First-principles data

Formula; Space group; Case; Theory; Remark; Result; expt.
TiNbRu4Al2; Pmm2; -; PET-OMat-S (machine-learned potential); -; "G_Hill 63.63 GPa; Hill-averaged Young's modulus 171.1 GPa"; -
ordered Zr0.5Ti0.5O; P-6; -; SevenNet-l3i5 (machine-learned potential); -; "G_Hill 83.60 GPa; Hill-averaged Young's modulus 220.1 GPa; second-order elastic constant C11 280.7 GPa; second-order elastic constant C12 169.5 GPa; second-order elastic constant C13 131.2 GPa; second-order elastic constant C33 381.1 GPa"; -
Cs2HgF4; I4/mmm; -; DFT-PBEsol; -; "G_Hill 10.75 GPa; Hill-averaged Young's modulus 29.16 GPa; second-order elastic constant C11 55.19 GPa; second-order elastic constant C12 15.36 GPa; second-order elastic constant C13 25.86 GPa"; -
Hf5CrN6; P4/mmm; -; MACE-MPA-0 (machine-learned potential); -; "G_Hill 112.1 GPa; Hill-averaged Young's modulus 295.2 GPa; second-order elastic constant C11 419.7 GPa; second-order elastic constant C12 210.4 GPa; second-order elastic constant C13 166.9 GPa; second-order elastic constant C33 498.8 GPa"; -
ordered Ta0.25Nb0.75C; Pmm2; -; PET-MAD-S 1.6 (machine-learned potential); -; "G_Hill 183.1 GPa; Hill-averaged Young's modulus 444.1 GPa"; -
BaSrAsCl; P4/mmm; -; BLYP; doubtful; "G_Hill 19.33 GPa; Hill-averaged Young's modulus 47.74 GPa; second-order elastic constant C11 55.43 GPa; second-order elastic constant C12 21.54 GPa; second-order elastic constant C13 9.13 GPa; second-order elastic constant C33 80.30 GPa"; -
NbSi5C6; P3m1; -; MACE-MPA-0 (machine-learned potential); doubtful: the cell is unstable against strain in DFT; "G_Hill 123.2 GPa; Hill-averaged Young's modulus 306.8 GPa; second-order elastic constant C11 381.9 GPa; second-order elastic constant C12 124.9 GPa; second-order elastic constant C13 93.62 GPa; second-order elastic constant C33 418.2 GPa"; -
Sc2YN3; Immm; -; MACE-MPA-0 (machine-learned potential); -; "G_Hill 144.2 GPa; Hill-averaged Young's modulus 344.6 GPa"; -
Fe2CoPt; P-6m2; -; SevenNet-0 (machine-learned potential); -; "G_Hill 40.00 GPa; Hill-averaged Young's modulus 114.2 GPa; second-order elastic constant C11 329.7 GPa; second-order elastic constant C12 282.4 GPa; second-order elastic constant C13 210.9 GPa; second-order elastic constant C33 327.7 GPa"; -
Ti3MoAl8; Amm2; -; MACE-MPA-0 (machine-learned potential); -; "G_Hill 68.45 GPa; Hill-averaged Young's modulus 174.9 GPa; Poisson's ratio ν_H in the Hill approximation 0.278; isotropic aggregate V_P 7.414 km s⁻¹; transverse sound velocity v_t of the polycrystalline aggregate 4.114 km s⁻¹; Debye temperature (elastic) 546.2 K"; -
Co2Ni2SiGe; P3m1; -; PET-OMat-S (machine-learned potential); -; "G_Hill 44.68 GPa; Hill-averaged Young's modulus 124.7 GPa; second-order elastic constant C11 311.6 GPa; second-order elastic constant C12 216.1 GPa; second-order elastic constant C13 102.3 GPa; second-order elastic constant C33 334.0 GPa"; -
BaGdSi4; Immm; -; SevenNet-0 (machine-learned potential); doubtful: it relaxed to a cell whose proportions differ from the given one's by over 8%; "G_Hill 20.24 GPa; Hill-averaged Young's modulus 54.40 GPa"; -
B2 CoAl; Pm-3m; -; MACE-MPA-0 (machine-learned potential); -; "G_Hill 116.0 GPa; Hill-averaged Young's modulus 289.1 GPa; second-order elastic constant C11 307.1 GPa; second-order elastic constant C12 130.8 GPa; second-order elastic constant C44 139.4 GPa; Poisson's ratio ν_H in the Hill approximation 0.246"; Young's modulus 300 GPa (B2, 250 K)
Na2NiO2; I4/mmm; -; DFT-PBEsol; not the ground state; "G_Hill 26.12 GPa; Hill-averaged Young's modulus 65.82 GPa; second-order elastic constant C11 64.88 GPa; second-order elastic constant C12 23.60 GPa; second-order elastic constant C13 28.67 GPa; second-order elastic constant C33 148.3 GPa"; -
Sc4InGaN6; Pm; -; MACE-MPA-0 (machine-learned potential); -; "G_Hill 107.7 GPa; Hill-averaged Young's modulus 270.5 GPa; Poisson's ratio ν_H in the Hill approximation 0.256; isotropic aggregate V_P 7.771 km s⁻¹; transverse sound velocity v_t of the polycrystalline aggregate 4.448 km s⁻¹; Debye temperature (elastic) 653.7 K"; -
ZrN; P6_3/mmc; -; PET-MAD-S 1.6 (machine-learned potential); -; "G_Hill 166.0 GPa; Hill-averaged Young's modulus 405.3 GPa; second-order elastic constant C11 475.6 GPa; second-order elastic constant C12 112.0 GPa; second-order elastic constant C13 120.0 GPa; second-order elastic constant C33 524.0 GPa"; "ZrN (fcc, Fm-3m): Young's modulus 510 GPa; ZrN (rock salt, Fm-3m): shear modulus 153 GPa (average shear modulus)"
Pb2Ge5C; P3m1; -; MACE-MPA-0 (machine-learned potential); -; "G_Hill 18.75 GPa; Hill-averaged Young's modulus 50.36 GPa; second-order elastic constant C11 75.78 GPa; second-order elastic constant C12 36.33 GPa; second-order elastic constant C13 40.74 GPa; second-order elastic constant C33 98.46 GPa"; -
wurtzite MgO; P6_3mc; -; DFT-PBE; -; "G_Hill 47.94 GPa; Hill-averaged Young's modulus 126.2 GPa; second-order elastic constant C11 191.9 GPa; second-order elastic constant C12 94.84 GPa; second-order elastic constant C13 88.15 GPa"; MgO (cubic, Fm-3m): shear modulus 128 GPa (polycrystal, 293 K), Young's modulus 320 GPa
LaGa5Al2O12; R3; -; MACE-MPA-0 (machine-learned potential); -; "G_Hill 73.28 GPa; Hill-averaged Young's modulus 194.0 GPa; second-order elastic constant C11 324.1 GPa; second-order elastic constant C12 158.7 GPa; second-order elastic constant C13 102.2 GPa; second-order elastic constant C33 291.6 GPa"; -
ordered Ge0.25Si0.75; P3m1; -; GFN1-xTB (tight binding); -; "G_Hill 41.35 GPa; Hill-averaged Young's modulus 106.0 GPa; second-order elastic constant C11 143.9 GPa; second-order elastic constant C12 54.78 GPa; second-order elastic constant C13 42.14 GPa; second-order elastic constant C33 162.5 GPa"; -
InTe; P6_3/mmc; on the lattice of InSe; PBE+D3(BJ); doubtful; "G_Hill 19.02 GPa; Hill-averaged Young's modulus 51.52 GPa; second-order elastic constant C11 79.62 GPa; second-order elastic constant C12 42.91 GPa; second-order elastic constant C13 43.01 GPa; second-order elastic constant C33 122.5 GPa"; -
Sc4InYN6; Cm; -; PET-OMAD-S (machine-learned potential); -; "G_Hill 126.8 GPa; Hill-averaged Young's modulus 310.2 GPa; Poisson's ratio ν_H in the Hill approximation 0.223; isotropic aggregate V_P 8.086 km s⁻¹; transverse sound velocity v_t of the polycrystalline aggregate 4.830 km s⁻¹; Debye temperature (elastic) 697.0 K"; -
Cd5S2Se2Te; I-4m2; -; PET-OMAD-S+D3(BJ) (machine-learned potential); -; "G_Hill 14.27 GPa; Hill-averaged Young's modulus 39.48 GPa; second-order elastic constant C11 81.99 GPa; second-order elastic constant C12 38.28 GPa; second-order elastic constant C13 51.16 GPa; second-order elastic constant C33 64.69 GPa"; -
Ga4C3; R-3m; -; PET-OMAD-S (machine-learned potential); -; "G_Hill 89.48 GPa; Hill-averaged Young's modulus 221.2 GPa; second-order elastic constant C11 292.5 GPa; second-order elastic constant C12 109.6 GPa; second-order elastic constant C13 59.92 GPa; second-order elastic constant C33 231.7 GPa"; -
In2GaSb3; P3m1; -; MACE-MPA-0 (machine-learned potential); -; "G_Hill 19.40 GPa; Hill-averaged Young's modulus 50.63 GPa; second-order elastic constant C11 74.55 GPa; second-order elastic constant C12 29.67 GPa; second-order elastic constant C13 24.67 GPa; second-order elastic constant C33 82.28 GPa"; -
TiNbMo2N4; Cm; -; MACE-MPA-0 (machine-learned potential); -; "G_Hill 84.90 GPa; Hill-averaged Young's modulus 231.8 GPa; Poisson's ratio ν_H in the Hill approximation 0.365; isotropic aggregate V_P 7.198 km s⁻¹; transverse sound velocity v_t of the polycrystalline aggregate 3.319 km s⁻¹; Debye temperature (elastic) 508.9 K"; -
LiVSe2; R-3m; -; PET-OMat-S (machine-learned potential); -; "G_Hill 16.75 GPa; Hill-averaged Young's modulus 45.15 GPa; second-order elastic constant C11 74.27 GPa; second-order elastic constant C12 56.46 GPa; second-order elastic constant C13 28.92 GPa; second-order elastic constant C33 72.67 GPa"; -
CdMg5Te6; C2; -; MACE-MPA-0 (machine-learned potential); -; "G_Hill 21.78 GPa; Hill-averaged Young's modulus 55.83 GPa; Poisson's ratio ν_H in the Hill approximation 0.281; isotropic aggregate V_P 3.784 km s⁻¹; transverse sound velocity v_t of the polycrystalline aggregate 2.087 km s⁻¹; Debye temperature (elastic) 228.9 K"; -
In7P3Sb4; R3m; -; PET-MAD-S 1.6+D3(BJ) (machine-learned potential); -; "G_Hill 22.82 GPa; Hill-averaged Young's modulus 59.67 GPa; second-order elastic constant C11 85.18 GPa; second-order elastic constant C12 35.17 GPa; second-order elastic constant C13 31.86 GPa; second-order elastic constant C33 97.52 GPa"; -
Ga2AlSb3; P3m1; -; RPBE; -; "G_Hill 26.63 GPa; Hill-averaged Young's modulus 65.68 GPa; second-order elastic constant C11 80.77 GPa; second-order elastic constant C12 23.40 GPa; second-order elastic constant C13 17.99 GPa; second-order elastic constant C33 89.00 GPa"; -
Sc2InAlO6; R3; -; MACE-MPA-0 (machine-learned potential); -; "G_Hill 83.51 GPa; Hill-averaged Young's modulus 215.8 GPa; second-order elastic constant C11 310.4 GPa; second-order elastic constant C12 144.1 GPa; second-order elastic constant C13 102.5 GPa; second-order elastic constant C33 256.6 GPa"; -
GaBP2; R3m; -; MACE-MPA-0 (machine-learned potential); -; "G_Hill 46.08 GPa; Hill-averaged Young's modulus 119.1 GPa; second-order elastic constant C11 143.6 GPa; second-order elastic constant C12 54.45 GPa; second-order elastic constant C13 64.03 GPa; second-order elastic constant C33 228.8 GPa"; -